First-principles data

* Ti4IrZn (P4/mmm, no. 123): r2SCAN meta-GGA field gradient Vzz (Ir) -11.5 ×10²¹ V/m², field gradient's asymmetry (Ir) 0.00, quadrupole coupling size (Ir) 226 MHz, highest NQR line (Ir) 113 MHz
* IrSn4 (Ccce): r2SCAN meta-GGA field gradient Vzz (Ir) 6.95 ×10²¹ V/m², field gradient's asymmetry (Ir) 0.28, quadrupole coupling size (Ir) 137 MHz, highest NQR line (Ir) 69.5 MHz
* IrPt (P4/nmm): r2SCAN meta-GGA field gradient Vzz (Ir) -2.25 ×10²¹ V/m², field gradient's asymmetry (Ir) 0.00, quadrupole coupling size (Ir) 44.3 MHz, highest NQR line (Ir) 22.2 MHz, field gradient Vzz (Pt) 0.72 ×10²¹ V/m², field gradient's asymmetry (Pt) 0.00
* Sr2PtIn6 (P-3m1): r2SCAN meta-GGA field gradient Vzz (Pt) -2.85 ×10²¹ V/m², field gradient's asymmetry (Pt) 0.00
* Mn2AuGe2 (Pmma): r2SCAN meta-GGA field gradient Vzz (Au) 17.4 ×10²¹ V/m², field gradient's asymmetry (Au) 0.95, quadrupole coupling size (Au) 230 MHz, highest NQR line (Au) 131 MHz
* LaPd4Au (Cmmm, no. 65): r2SCAN meta-GGA field gradient Vzz (Au) -27.3 ×10²¹ V/m², field gradient's asymmetry (Au) 0.81
* Cu5IrCl12 (C2/m, no. 12): r2SCAN+U+rVV10 field gradient Vzz (Ir) 8.38 ×10²¹ V/m², field gradient's asymmetry (Ir) 0.23, quadrupole coupling size (Ir) 165 MHz, highest NQR line (Ir) 83.4 MHz
* Ba2PtSi (P2_1/m, no. 11): r2SCAN meta-GGA field gradient Vzz (Pt) -48.4 ×10²¹ V/m², field gradient's asymmetry (Pt) 0.11
* Mg3PdPt (Cmcm, no. 63): r2SCAN meta-GGA field gradient Vzz (Pd) -0.44 ×10²¹ V/m², quadrupole coupling size (Pd) 7.09 MHz, highest NQR line (Pd) 2.13 MHz, field gradient Vzz (Pt) -4.26 ×10²¹ V/m², field gradient's asymmetry (Pt) 0.04
* Rb3AuS2 (R-3c, no. 167): r2SCAN+rVV10 field gradient Vzz (Au) -60.8 ×10²¹ V/m², field gradient's asymmetry (Au) 0.00
* RbAuO2 (Cmcm, no. 63): r2SCAN meta-GGA field gradient Vzz (Au) -13.4 ×10²¹ V/m², field gradient's asymmetry (Au) 0.62
* LaPt3Al2 (P6/mmm, no. 191): r2SCAN meta-GGA field gradient Vzz (Pt) 5.91 ×10²¹ V/m², field gradient's asymmetry (Pt) 0.69
* Ba3Ag4Ga2 (C2/m, no. 12): r2SCAN meta-GGA field gradient Vzz (Ga) 2.60 ×10²¹ V/m², field gradient's asymmetry (Ga) 0.84, quadrupole coupling size (Ga) 10.8 MHz, highest NQR line (Ga) 5.98 MHz
* FeGaIrO6 (P-31c, no. 163): r2SCAN+U field gradient Vzz (Ir) 5.15 ×10²¹ V/m², field gradient's asymmetry (Ir) 0.03, quadrupole coupling size (Ir) 102 MHz, highest NQR line (Ir) 50.8 MHz
* LaMgIr2Ga2 (P-3m1, no. 164): r2SCAN meta-GGA field gradient Vzz (Ir) 16.5 ×10²¹ V/m², field gradient's asymmetry (Ir) 0.00, quadrupole coupling size (Ir) 326 MHz, highest NQR line (Ir) 163 MHz
* Pd4AuTe (Cmmm, no. 65): r2SCAN meta-GGA field gradient Vzz (Au) -10.8 ×10²¹ V/m², field gradient's asymmetry (Au) 0.14, quadrupole coupling size (Au) 143 MHz, highest NQR line (Au) 71.8 MHz, field gradient's asymmetry (Te) 0.79
* Rb6Au3O (R-3): r2SCAN meta-GGA field gradient Vzz (Au) -2.78 ×10²¹ V/m², field gradient's asymmetry (Au) 0.40, quadrupole coupling size (Au) 36.7 MHz, highest NQR line (Au) 18.9 MHz
* CaRhAu (Imma, no. 74): r2SCAN meta-GGA field gradient Vzz (Au) -31.3 ×10²¹ V/m², field gradient's asymmetry (Au) 0.07, quadrupole coupling size (Au) 414 MHz, highest NQR line (Au) 207 MHz
* PtCu4Au4 (I4/mmm, no. 139): r2SCAN meta-GGA field gradient Vzz (Au) -8.81 ×10²¹ V/m², field gradient's asymmetry (Au) 0.06, quadrupole coupling size (Au) 116 MHz, highest NQR line (Au) 58.3 MHz
* LaAuSn2 (P21/m): r2SCAN meta-GGA field gradient Vzz (Au) -17.2 ×10²¹ V/m², field gradient's asymmetry (Au) 0.35
* EuOsRhB2 (F222, no. 22): r2SCAN meta-GGA field gradient Vzz (Os) 34.3 ×10²¹ V/m², field gradient's asymmetry (Os) 0.15, quadrupole coupling size (Os) 713 MHz, highest NQR line (Os) 358 MHz
* Sc3PtAuIn3 (P-6, no. 174): r2SCAN meta-GGA field gradient Vzz (Au) 13.2 ×10²¹ V/m², field gradient's asymmetry (Au) 0.00, quadrupole coupling size (Au) 174 MHz, highest NQR line (Au) 87.1 MHz
* IrGa5 (I4/mcm, no. 140): r2SCAN meta-GGA field gradient Vzz (Ir) -3.89 ×10²¹ V/m², field gradient's asymmetry (Ir) 0.00, quadrupole coupling size (Ir) 76.7 MHz, highest NQR line (Ir) 38.3 MHz
* fischesserite Ag3AuSe2: r2SCAN meta-GGA field gradient Vzz (Au) -40.0 ×10²¹ V/m², field gradient's asymmetry (Au) 0.00, quadrupole coupling size (Au) 529 MHz, highest NQR line (Au) 264 MHz
* Hf2ZrAuN (P4/mmm, no. 123): r2SCAN meta-GGA field gradient Vzz (Hf) -33.9 ×10²¹ V/m², field gradient's asymmetry (Hf) 0.05, quadrupole coupling size (Hf) 2762 MHz, highest NQR line (Hf) 592 MHz
* LaIr2P (P6_222, no. 180): r2SCAN meta-GGA field gradient Vzz (Ir) 30.0 ×10²¹ V/m², field gradient's asymmetry (Ir) 0.36
* Pt2TaGa (P6_3/mmc, no. 194): r2SCAN meta-GGA field gradient Vzz (Pt) -1.70 ×10²¹ V/m², field gradient's asymmetry (Pt) 0.00
* Ru2RhPt (Pmma, no. 51): r2SCAN meta-GGA field gradient Vzz (Pt) 3.27 ×10²¹ V/m², field gradient's asymmetry (Pt) 0.27
* SrPtGa3 (Cmcm, no. 63): r2SCAN meta-GGA field gradient Vzz (Pt) 12.3 ×10²¹ V/m², field gradient's asymmetry (Pt) 0.24
* Ag4AuAl (Cmmm, no. 65): r2SCAN meta-GGA field gradient Vzz (Au) -10.2 ×10²¹ V/m², field gradient's asymmetry (Au) 0.19, quadrupole coupling size (Au) 135 MHz, highest NQR line (Au) 68.1 MHz
* LaIrAuSn2 (P21/m): r2SCAN meta-GGA field gradient Vzz (Au) -6.59 ×10²¹ V/m², field gradient's asymmetry (Au) 0.23
* Ti2PtC (R-3m, no. 166): r2SCAN meta-GGA field gradient Vzz (Pt) 0.45 ×10²¹ V/m², field gradient's asymmetry (Pt) 0.00